Calculated properties

r²SCAN predicts that orthorhombic YFeC2 in Amm2, orthorhombic (remark: doubtful; without LO-TO splitting) has a highest phonon wavenumber at q = 0 (without LO–TO splitting) of 1222 cm-1.
r²SCAN gives tetragonal ordered Hg0.5Cd0.5S0.5Te0.25Se0.25 in P4/mmm, tetragonal a V/N of 23 Å3/atom.